{"compound": "lutetium copper nickel germanide (LuCuNiGe2)", "space_group": "No. 119", "method": "MACE-MPA-0 (machine-learned potential)", "volume per atom [A^3/atom]": 16.1}
{"compound": "BaIrPb intermetallic", "space_group": "No. 129", "system": "pressurized to 4 GPa", "method": "OFR2", "density of states within about 0.2 eV of the Fermi energy [states/eV per atom]": 0.702}
{"compound": "MgSc2Fe", "space_group": "P4/mmm", "method": "HSE06", "remark": "doubtful: differences from other cells or methods may come from unequal k-meshes, smearings or other settings", "VRH shear modulus G [GPa]": 57.12, "VRH-averaged elastic modulus E [GPa]": 136.0, "elastic stiffness c11 [GPa]": 190.5, "elastic stiffness c12 [GPa]": 11.89, "elastic stiffness c13 [GPa]": 44.86, "elastic stiffness c33 [GPa]": 94.56}
{"compound": "TaRu intermetallic", "space_group": "No. 74", "method": "PBEsol", "formation energy from the elements [eV atom⁻¹]": -0.22}
{"compound": "tin mercury sulfide (SnHg3S4)", "space_group": "No. 25", "method": "HSE06", "calculated band gap [eV]": 1.02}
{"compound": "barium magnesium lead oxide (Ba6MgPbO2)", "space_group": "No. 225", "system": "-1% biaxial strain parallel to (001)", "method": "r2SCAN", "density [g/cm³]": 5.378, "mean nearest-neighbor separation [Å]": 2.978, "minimum first-shell coordination distance d_min of Ba [Å]": 2.740, "distance from Ba to its farthest first-shell neighbor [Å]": 2.795, "out-of-plane strain normal to (001) [%]": 0.989}
{"compound": "Ge6PbSe8", "space_group": "No. 148", "method": "optB88-vdW", "remark": "doubtful: it includes the strain energy of another functional's geometry", "formation energy from the elements [eV atom⁻¹]": -0.22}
{"compound": "Rh8Cu intermetallic", "space_group": "No. 139", "system": "pressurized to 12 GPa", "method": "MS2", "density of states within about 0.2 eV of the Fermi energy [states/eV per atom]": 1.492}